Task: estimate the r²SCAN result for Al6 Cu1 Ir2 Ni1 [No. 38] (5 GPa).
Answer: length of lattice vector a 4.364 Å, b lattice parameter 4.365 Å, cell parameter along the c axis 13.81 Å, calculated density 8.438 g/cc, mean nearest-neighbour distance 2.525 Å and minimum distance from Ni to its nearest neighbors 2.482 Å

Task: estimate the DD-r2SCANH result for Br2 Cl4 Cs1 Rb1 [No. 166].
Answer: calculated smallest direct gap 5.404 eV

Q: What does OFR2 give for Se2 Sn1 Te2 Zr1 [No. 12]?
A: The mean density of states in a window of roughly ±0.2 eV centred on EF is 0.460 states/eV per atom.

Q: What does GGA-PBEsol give for Al2 As3 In2 P1 [No. 65]?
A: The mean density of states in a window of roughly ±0.2 eV centred on EF is 0.469 states/eV per atom.

Q: What does rVV10 give for S8 Sn2 Ti1 V1 [No. 164] (-2.4% (0001) biaxial strain)?
A: The average volume per atom is 20.7 Å³/atom.

Q: What does GGA-PBEsol give for BaPd2Sb2 [I4/mmm] (+2.4% uniaxial strain along [100])?
A: The mean density of states in a window of roughly ±0.2 eV centred on EF is 0.411 states/eV per atom, the strain energy is 4.253 meV per atom and the axial stress under uniaxial loading (tensile positive) is 2.361 GPa.

Task: estimate the rSCAN result for B1 Bi2 K3 [No. 15].
Answer: calculated smallest direct gap 1.474 eV

Q: What does HSE give for Ag1 Fe2 In3 [No. 123] (remark: doubtful: it relaxed to a cell whose proportions differ from the given one's by over 8%)?
A: The wavenumber of the lowest-lying optical phonon at the Brillouin zone centre (negative if imaginary) is 44.23 cm⁻¹.

Task: estimate the HSE result for InAl4P4Sb [Imm2] (on the lattice of InAl4P4As).
Answer: calculated bandgap energy 0.65 eV

Task: estimate the r²SCAN result for LiCdAlTe3 [Cm].
Answer: average volume per atom 31.7 Å³/atom

Task: estimate the GGA-PBEsol result for MgHfTe2 [P63/mmc] (remark: without LO-TO splitting).
Answer: highest optical phonon frequency at Γ 277 cm⁻¹

Task: estimate the r²SCAN result for Bi2 S3 [No. 11].
Answer: hole conductivity effective mass (directional harmonic mean) 0.763 m_e and median of the optical transition energies 3.724 eV

Task: estimate the MS-B86bl result for Fe4 Ga2 Ni1 [No. 166].
Answer: net magnetic moment μ 1.29 μB/atom

Q: What does r²SCAN give for Hf2 N1 O1 Zr6 [No. 225] (+1% [110] uniaxial strain)?
A: The mean density of states in a window of roughly ±0.2 eV centred on EF is 0.777 states/eV per atom, the strain energy is 1.110 meV per atom and the axial stress under uniaxial loading (tensile positive) is 1.936 GPa.

Q: What does HSE06+D3 give for Hf2 S4 Se2 Sn1 [No. 156] (0.5 GPa)?
A: The calculated smallest direct gap is 2.110 eV and the hole conductivity effective mass (directional harmonic mean) is 0.327 m_e.

Task: estimate the GGA-PBEsol result for Ni4Pt4Cu [I4/mmm] (+3% biaxial strain in the (110) plane).
Answer: out-of-plane strain normal to (110) -4.070 %